Calculated properties

* hexagonal gallium nitride, (Ge_Ga–Fe_Ga) defect complex, charge 0, spin 2, about C1 symmetry, nucleus: Ga with 4 N at 1.92 to 1.96 Å, 3.15 Å from the atom with the most spin, the higher in isotropic coupling's size of 2 such: DD-PBE0 on HSE06 geometries (remark: the isotropic part lacks core polarization) isotropic ⁶⁹Ga hyperfine coupling a 11.1 MHz, axial ⁶⁹Ga hyperfine coupling b (A∥ = a + 2b) 0.81 MHz